r2SCAN+rVV10 predicts that ZrS₂Br₁₂ (R3̄m) has a nearest neighbours (S–Br) of 2.23 Å and a nearest neighbours (Zr–Br) of 2.64 Å.